Calculated properties

Task: estimate the rev-vdW-DF2 result for surface-bound CN on the (0001) facet of ruthenium (slab area 1.02 × 10⁻¹⁴ cm² per cell).
Answer: work function for an areal density of 4.9 adsorbates per nm² 6.21 eV, average net Bader charge on each adsorbate at 4.9 nm^-2 -0.66 e, work function for an areal density of 6.9 adsorbates per nm² 6.72 eV, average net Bader charge on each adsorbate at 6.9 nm^-2 -0.57 e, work function for an areal density of 7.9 adsorbates per nm² 6.97 eV and average net Bader charge on each adsorbate at 7.9 nm^-2 -0.53 e